Calculated properties

r²SCAN ΔSCF run on bixbyite In₂O₃ (space group Ia3̄, cubic), Mo_In–C_O pair, charge +1, on the In site with 6 O at 2.13 to 2.23 Å, atom: Mo with 1 C at 1.78 Å and 5 O at 1.95 to 2.43 Å, part of the defect (remark: such values missed their lab check, which had only other elements; less sure, as charge may have moved towards the hole) finished: Mo 3d binding energy minus that of molybdenum substituting for indium in charge state +3 = -2.76 eV, core-hole screening contribution to the Mo 3d binding-energy shift with respect to substitutional Mo_In with charge +3 = 0.04 eV
LAK ΔSCF on r²SCAN geometries run on Mo(110)/a-SiO₂/Mo(110) stack with 1.8 extra O atoms per nm², Mo atom (bonded to 1 O at 2.36 Å, 8 Mo at 2.52 to 3.05 Å and 1 La at 3.10 Å; bonded to the added La; in the electrode's outer plane) at La on Mo's site (1.6 Å into the amorphous SiO2 from the electrode's outer plane) in a stack (remark: atoms' shifts narrowly missed their lab check; one small model of the interface; the stack has a lower, rebuilt form; includes a wider rearrangement of the stack; atoms move off their sites) finished: Mo 3d BE shift vs. the same atom without the defect = -0.44 eV